DFT results

With DFT-r2SCAN, we obtain for AlNi₄Y in Cmmm an electrical resistivity at 300 K of 13.0 μΩ cm.
With DFT-r2SCAN, we obtain for KS₂SeSn in P1 a crystal density of 3.389 g/cm3, a mean NN distance of 2.570 Å, a unit-cell parameter a of 6.785 Å, a unit cell dimension b of 6.875 Å, a c-axis lattice parameter of 7.861 Å and a mean nearest-neighbor distance dNN(S) of 2.265 Å.
Calculations on wolframite-type scandium tantalate in P2/c (-1% uniaxial strain along [010]) with evGW@r2SCAN yield a calculated energy band gap of 6.80 eV.
Calculations on OSc₃Sn in Pm3̄m with DFT-r2SCAN (remark: without LO-TO splitting) yield a highest Γ-point phonon frequency of 439 cm-1.